Within DFT (LDA), the (101) surface of Ta3Mo2Fe [P4/mmm] (9.0 Å film) (remark: doubtful) is found to have an electron work function of 3.53 eV.
A neutral Hf-site vacancy (VHf) (next to 12 Al and 4 Hf) in Hf₃WAl₈ [Cm] (36-atom host supercell) was studied in r2SCAN+SOC, where its D(E) averaged from about 0.4 eV below to about 0.4 eV above EF equals 0.460 states/eV per atom.
In on the Ge site (InGe) in Fe₃Sn₂Ge [P6/mmm] (1-in-6 replacement) was studied in DFT-r2SCAN (remark: not the ground state; doubtful), where its net spin magnetisation per cell equals 42.28 Bohr magnetons.
Within DFT-PBEsol, the IrCo₄ (101) surface [I4/m] (8.9 Å slab) is found to have a calculated bandgap of 0.00 eV.
Within DFT-PBEsol, a neutral Fe vacancy (next to 3 Fe, 1 Mn and 8 Ni) in MnFe3Ni4 [P2/m] (32-atom cell) (remark: doubtful) is found to have a D(E) averaged from about 0.4 eV below to about 0.4 eV above EF of 0.998 states/eV per atom, a spin polarization ratio near the Fermi energy of -13.85 %, a net spin magnetisation per cell of 42.67 Bohr magnetons and a largest atomic spin magnetic moment of 3.110 Bohr magnetons.
Ba₂Ir₃O₉ [I23] was studied in DFT (LDA), where its D(E) averaged from about 0.4 eV below to about 0.4 eV above EF equals 0.565 states/eV per atom.
Fr2Na3Br5 [C2/m] was studied in PET-MAD-S 1.6 (machine-learned potential), where its V/N equals 36.2 Å³ per atom.
Sb on the Se site (SbSe) (site 2 of 2) in Pb₈SSe₆Te [Cmmm] (1-in-12 replacement) was studied in DFT-HSE06, where its calculated largest energy gap near the Fermi level equals 0.332 eV and its calculated highest occupied to lowest unoccupied eigenvalue gap equals 0.000 eV.
Within LAK, GaAl4N5 [Immm] is found to have a CBM effective mass of 0.54 m0.
A neutral Zn-site vacancy (VZn) in Mg₄Rh₅Zn [P4/mmm] (40-atom host supercell) was studied in DFT-PBEsol, where its D(E) averaged from about 0.4 eV below to about 0.4 eV above EF equals 0.918 states/eV per atom.
Within DFT-HSE06, the double perovskite MgLa₂ZrO₆ (010) surface (8.6 Å slab) is found to have an average nearest-neighbour interatomic distance of 2.097 Å, a film thickness (nucleus to nucleus) of 7.614 Å and a shortest interatomic distance d_min of 1.962 Å.
Within DFT-PBEsol, YNiP2 [I-4m2] is found to have a D(E) averaged from about 0.2 eV below to about 0.2 eV above EF of 0.314 states/eV per atom, a Fermi velocity averaged over the Fermi surface of 6.085 10⁵ m/s, a G_Hill of 86.85 GPa, a VRH-averaged elastic modulus E of 214.2 GPa, an elastic constant C11 of 228.0 GPa and an elastic constant C12 of 89.12 GPa.
Within DFT-r2SCAN, a neutral As-site vacancy (VAs) (site 3 of 6) in In₄Al₃As₆Sb [Cm] (42-atom supercell, referenced to the pure elements) (remark: doubtful) is found to have a formation energy of 2.81 eV.
Li₄Mg₄BiAs₃ [P4̄3m] was studied in DFT-PBEsol, where its bulk modulus B0 equals 44 GPa.
Within DFT-PBEsol, Au substituting for Li in LiIrSn4 [Fmmm] (1 in 4) is found to have a D(E) averaged from about 0.4 eV below to about 0.4 eV above EF of 0.270 states/eV per atom.
the BaMg₂AgZn (100) surface [I4mm] (4.6 Å slab) was studied in HISS, where its electron work function equals 2.78 eV.
Within DFT-HSE06, the Ta₂W₃Si₁₀ (100) surface [C2/m] (12.5 Å slab) is found to have a calculated bandgap of 0.00 eV.
Cd₄Hg₂Se₅Te [Cm] was studied in DFT-HSE06, where its V/N equals 30.2 Å³ per atom.
Within r2SCAN+rVV10, Zn on the Ga site (ZnGa) (site 1 of 6) in InGa₆P₇ [R3m] (1-in-18 replacement) is found to have a ΔE_sub of 0.89 eV.
Within MACE-MPA-0 (machine-learned potential), Hf₁₂Ga₃SiC₈ [P31m] (dopants close together) is found to have a defect–defect interaction energy (negative if attractive) of -0.661 eV.
LuNiAl₂ [Cmcm] was studied in r2SCAN+rVV10, where its V/N equals 16.6 Å³ per atom.
Within GAM, Sc on the Ca site (ScCa) (site 3 of 3) in calcium metagermanate wollastonite [P1̄] (1-in-6 replacement) (remark: doubtful: it includes the strain energy of another functional's geometry) is found to have a ΔE_sub of 1.45 eV.
Within DFT-PBEsol, Sc2MnC2 [C2/m] is found to have a formation energy of -0.48 eV/atom.
Within DFT-PBEsol, manganese monoboride [I4₁/amd] is found to have a net spin magnetisation per cell of 23.21 Bohr magnetons and a largest atomic spin magnetic moment of 1.478 Bohr magnetons.
Within SCAN+rVV10, a freestanding sheet of silicon monotelluride [Cmc2₁] (number of layers: 2) is found to have an ionization energy of 4.65 eV.
Within DFT-PBEsol, a substitutional Li dopant (LiTi) (14-fold site) in omega-phase titanium (2.78% Li substitution) is found to have a D(E) averaged from about 0.4 eV below to about 0.4 eV above EF of 1.131 states/eV per atom.
Within HISS, the (100) surface of NbRh2Zn [I4/mmm] (6.1 Å film) (remark: doubtful: it includes the strain energy of another functional's geometry) is found to have an E_surf of 2.67 J/m2.
Within DFT-HSE06, Sn on the Cr site (SnCr) (site 1 of 2) in MnCr₂TiSe₆ [R3] (1-in-6 replacement) (remark: doubtful: it includes the strain energy of another functional's geometry) is found to have a ΔE_sub of 1.43 eV.
the Fe₃Co₃Ni (110) surface [I4mm] (5.2 Å slab) was studied in r2SCAN+rVV10, where its D(E) averaged from about 0.2 eV below to about 0.2 eV above EF equals 0.804 states/eV per atom, its spin polarization ratio near the Fermi energy equals -65.14 % and its largest atomic spin magnetic moment equals 3.205 Bohr magnetons.
Within r2SCAN+D3(BJ)-ATM, a neutral B interstitial in La3Ag3In [P-1] (28-atom cell, from the pure elements) is found to have a formation energy of 0.50 eV.
Within DFT-r2SCAN, a neutral Ti-site vacancy (VTi) in Zr₂TiAl₃ [P6₃/mmc] (36-atom host supercell) is found to have a largest atomic shift in the host crystal of 0.096 Å.
Within DFT-HSE06, Li₂MgCoF₆ [R3] is found to have a G_Hill of 40.87 GPa, a VRH-averaged elastic modulus E of 104.4 GPa, an elastic constant C11 of 135.9 GPa, an elastic constant C12 of 52.59 GPa, an elastic constant C13 of 49.29 GPa and an elastic constant C33 of 129.4 GPa.